## Zr(CH3O)(CH3) on the Al-terminated (110) surface of D0₂₃ ZrAl3
optB88-vdW//rev-vdW-DF2 results
remark: the same calculation in rev-vdW-DF2 missed its lab check
formation energy (against Zr(s), CH4(g), H2O(g) and H2(g)): -0.70 eV

## Ni(acac) adsorbed on Al-terminated NiAl(100), acac: acetylacetonate
rev-vdW-DF2 results
remark: this method missed its lab check
formation energy (against Ni(s), CH4(g), H2O(g) and H2(g)): 1.93 eV

## H adatom on Ni-terminated δ-Ni2Si(100) (b < a < c setting) with 3.8 SiCl nm⁻² preadsorbed, simulation cell of 1.05 nm² in the surface plane
r2SCAN+rVV10//rev-vdW-DF2 results
remark: the same calculation in rev-vdW-DF2 missed its lab check on clean surfaces
formation energy (against H2(g)): -0.40 eV
change in adsorption energy from the clean surface (positive if weaker): -0.06 eV

## HCOO adsorbed on Ru(0001) precovered with 2.9 tmm per nm², 1.02 nm² cell, tmm: trimethylenemethane
r2SCAN+rVV10//rev-vdW-DF2 results
remark: the same calculation in rev-vdW-DF2 missed its lab check on clean surfaces
formation energy (against H2O(g), CH4(g) and H2(g)): 0.93 eV
change in adsorption energy from the clean surface (positive if weaker): 0.20 eV

## atomic O adsorbate on Si-terminated Mo3Si(110) with a preadsorbed Si density of 14.8 per nm², simulation cell of 1.35 nm² in the surface plane
RPBE//rev-vdW-DF2 results
remark: the same calculation in rev-vdW-DF2 missed its lab check on clean surfaces; the surface itself rearranges; the layer has a lower arrangement that the search missed
formation energy (against H2O(g) and H2(g)): -1.21 eV
change in adsorption energy from the clean surface (positive if weaker): -0.96 eV

## hydrogen at an interstitial site near the junction of orthorhombic-phase Hf0.5Zr0.5O2(100) and amorphous Al2O3, 2.1 Å into the amorphous Al2O3 from interface 2, bonded to 1 O at charge +1, bonded to 1 Al at charge -1, Fermi level at the VBM of orthorhombic Hf0.5Zr0.5O2, against H2 molecules
HISS results
remark: one site in one model; not checked against measurements
formation energy (charge +1): -3.91 eV
formation energy (charge 0): 2.49 eV
formation energy (charge -1): 5.28 eV

## interstitial Zn near the interface of amorphous SiO2 on amorphous InGaZnO4 (model 2), 0.0 Å into the amorphous InGaZnO4 from interface 1, bonded to 4 O at charge +2, Fermi level at the VBM of amorphous InGaZnO4, against hcp Zn
HSE06 hybrid DFT results
remark: one site in one model; includes a wider rearrangement of the stack; the defect moves or rebonds away from this site; not converged with the cell's size; a hybrid's energy for a metal is a doubtful reference; not checked against measurements
formation energy (charge +2): -4.87 eV

## C on Si's site near the interface of nitrided SiO2 on the polar faces of 4H-SiC, 1.1 Å into the 4H-SiC from interface 2, the C face, (000-1), of 4H-SiC against nitrided SiO2, at a site bonded to 2 C + 2 N, Fermi level at the VBM of 4H-SiC, against graphite and Si
HSE06 hybrid DFT results
remark: one site in one model; includes a wider rearrangement of the stack; its rebonding leaves an atom further out short of a bond; not checked against measurements
formation energy (charge +1): 3.94 eV

## atomic Si adsorbed on Ru/Si-terminated CsCl-type RuSi(110) precovered with 6.2 C per nm², 0.97 nm² cell
optB88-vdW//rev-vdW-DF2 results
remark: the same calculation in rev-vdW-DF2 missed its lab check on clean surfaces; the surface itself rearranges; may include a further rebuilding of the surface
formation energy (against SiH4(g) and H2(g)): 0.18 eV
change in adsorption energy from the clean surface (positive if weaker): 0.13 eV

## Al[CH3CH(CH2)CH3]2 adsorbed on Ni2Al3(10-11) terminated by a layer of Al atoms
r2SCAN+rVV10//rev-vdW-DF2 results
remark: the same calculation in rev-vdW-DF2 missed its lab check
formation energy (against Al(s), CH4(g) and H2(g)): 4.45 eV

## Ir(cyclo[C(CH2CH2)CHCHCHCH]) adsorbed on Ir(100)
rev-vdW-DF2 results
remark: this method missed its lab check; an adsorbate's ring lies on the surface, and has nearly left its metal
formation energy (against Ir(s), CH4(g) and H2(g)): 4.90 eV

## interstitial O near the interface of amorphous ZrO2 on amorphous Al2O3, 2.7 Å into the amorphous Al2O3 from interface 1, bonded to 1 Al + 1 O at charge +2, bonded to 2 Al + 1 Zr at charge -2, Fermi level at the VBM of amorphous ZrO2, against O2 molecules
r2SCAN meta-GGA results
remark: one site in one model; its depth differs with its charge; not checked against measurements
formation energy (charge -2): 2.79 eV

## COOH adsorbed on Rh(211) precovered with 1.7 hfac per nm², 1.78 nm² cell, hfac: hexafluoroacetylacetonate
optB88-vdW//rev-vdW-DF2 results
remark: the same calculation in rev-vdW-DF2 missed its lab check on clean surfaces; the layer has a lower arrangement that the search missed; the search may have missed a lower arrangement of the layer
formation energy (against H2O(g), CH4(g) and H2(g)): 0.61 eV

## O_i near the a-Al2O3/a-InGa3Zn2O8 interface, 4.4 Å into the amorphous InGa3Zn2O8 from interface 1, bonded to 1 In + 2 O at charge +2, bonded to 1 Ga + 1 In + 1 Zn at charge -2, Fermi level at the VBM of amorphous InGa3Zn2O8, against O2 molecules
r2SCAN meta-GGA results
remark: one site in one model; its depth differs with its charge; not checked against measurements
formation energy (charge +2): 0.45 eV
formation energy (charge +1): 0.52 eV

## CH3NH adsorbed on Al/Ru-terminated RuAl(110)
optB88-vdW//rev-vdW-DF2 results
remark: the same calculation in rev-vdW-DF2 missed its lab check
formation energy (against CH4(g), NH3(g) and H2(g)): 0.25 eV

## CH2N(ads) on the mixed Sc–Si termination of ScSi(010) (unit cell edges c < a < b)
optB88-vdW//rev-vdW-DF2 results
remark: the same calculation in rev-vdW-DF2 missed its lab check
formation energy (against CH4(g), NH3(g) and H2(g)): 0.71 eV

## interstitial C atom close to the interface between SiO2 and Si(001) (model no. 2), 1.3 Å into the Si from interface 1, bonded to 3 Si at charge +1, bonded to 3 Si at charge -2, Fermi level at the VBM of Si, against graphite
HSE06 hybrid DFT results
remark: one site in one model; its rebonding leaves an atom further out short of a bond; not checked against measurements
formation energy (charge -2): 5.13 eV

## interstitial oxygen in amorphous indium gallium zinc oxide (In:Ga:Zn = 1:1:4), site that relaxes to a peroxide ion in charge state 0, with one O bonded to Zn at 2.00 Å and In at 2.20 Å and the second O to two Zn at 1.97 and 1.99 Å, EF = E_CBM, μ referenced to ½O2
HSE06 (relaxed in HSE06) results
remark: a learned potential made the glass; not checked against measurements, and a related check on crystals missed; one site in one model
formation energy (charge 0): 0.65 eV

## Ga at the Al site near the cation-terminated In0.5Ga0.5As(001) interface with Al2O3 on top, 1.6 Å into the amorphous Al2O3 from interface 2, the lower cation-terminated (001) face of In0.5Ga0.5As against Al2O3, at a site bonded to 4 O, Fermi level at the VBM of In0.5Ga0.5As, against α-Ga and fcc Al
HSE06 hybrid DFT results
remark: one site in one model; includes a wider rearrangement of the stack; a hybrid's energy for a metal is a doubtful reference; not checked against measurements
formation energy (charge 0): 2.31 eV

## interstitial hydrogen near the interface between HfSiO4 and Si(001), 4.1 Å into the amorphous HfSiO4 from interface 2, the lower (001) face of Si against HfSiO4, bonded to 1 O at charge +1, bonded to 1 Hf + 1 Si at charge -1, Fermi level at the VBM of Si, against H2 molecules
HSE06 hybrid DFT results
remark: one site in one model; includes a wider rearrangement of the stack; not checked against measurements
formation energy (charge +1): -0.70 eV

## N_O near the a-HfO2/a-InGa3Zn2O8 interface, 1.5 Å into the amorphous InGa3Zn2O8 from interface 1, at a site bonded to 2 Ga + 1 Hf, Fermi level at the VBM of amorphous InGa3Zn2O8, against N2 molecules and O2 molecules
HISS results
remark: one site in one model; includes a wider rearrangement of the stack; not converged with the cell's size; an unsure charge correction; not checked against measurements
formation energy (charge +2): -2.56 eV

## C2 adsorbed on silicon-terminated NbSi2(10-12) after deposition of 11.7 at./nm² of silicon, simulation cell of 1.53 nm² in the surface plane
rev-vdW-DF2 results
remark: this method missed its lab check on clean surfaces; the surface itself rearranges; the layer rearranges into a lower form than its reference
formation energy (against CH4(g) and H2(g)): 3.89 eV
change in adsorption energy from the clean surface (positive if weaker): 0.64 eV

## interstitial H near the β-Ga2O3(-201)/a-SiO2 interface, 5.2 Å into the β-Ga2O3 from interface 1, bonded to 1 O at charge +1, bonded to 1 Ga at charge -1, Fermi level at the VBM of β-Ga2O3, against H2 molecules
r2SCAN meta-GGA results
remark: one site in one model; the H stays a proton, with its electrons on the stack's own atoms; not checked against measurements
formation energy (charge 0): 1.68 eV

## interstitial H atom near the interface of HfO2 with GaN(0001), 4.6 Angstrom into the amorphous HfO2 layer from interface 2, the N-face (000-1) GaN/HfO2 interface, +1 state bonded to 1 O, -1 state bonded to 3 Hf, Fermi level at the top of the GaN valence band, against H2 molecules
HSE06 hybrid DFT results
remark: one site in one model; the H stays a proton, with its electrons on the stack's own atoms; not checked against measurements
formation energy (charge 0): 1.46 eV